First-principles data

According to r²SCAN, 2H delafossite cuprous chromite (uudd state) has a magnetic moment of 0.00 μB per atom. At the revTPSS level, Co$_{7}$Au in Fm-3m, cubic (at the lattice parameters of Co$_{7}$Cu) shows a magnetic moment of 1.46 μB per atom. At the r²SCAN level, UNi$_{4}$In in F-43m, cubic (ε_[110] = +1.5%, uniaxial) shows a magnetic moment of 0.28 μB per atom. According to GGA-PBEsol, HfMnRhFe in F-43m, cubic has a magnetic moment of 1.07 μB per atom. At the HSE level, Mn$_{3}$Al$_{2}$B$_{2}$ in Cmmm, orthorhombic (moments aligned ferromagnetically) shows a magnetic moment of 0.60 μB per atom. At the rMS-RPBEl level, Fe$_{8}$CoNi in P3m1, trigonal shows a magnetic moment of 2.39 μB per atom. At the GAM level, PtCo$_{8}$ in I4/mmm, tetragonal shows a magnetic moment of 1.65 μB per atom. According to HSE, CoNi$_{8}$ in I4/mmm, tetragonal has a magnetic moment of 0.94 μB per atom. At the MVS level, bcc iron in Im-3m, cubic (ε_[111] = -2.4%, uniaxial) shows a magnetic moment of 2.62 μB per atom. Measurements on unstrained Fe (Im-3m) find a saturation moment per atom of 2.22 μB (ground state). At the GGA-PBEsol level, Ba2MnSe4 in Fmmm (-3% uniaxial strain along [100]) (remark: not the ground state) shows a magnetic moment of 0.00 μB per atom. According to r²SCAN-L, CsRb$_{2}$MnO$_{4}$ in I-4, tetragonal (at the lattice parameters of CsRb$_{2}$ReO$_{4}$) has a magnetic moment of 0.25 μB per atom. According to AM05, MnSn2 in I4/mcm (spins 120° spiral) has a magnetic moment of 0.00 μB per atom.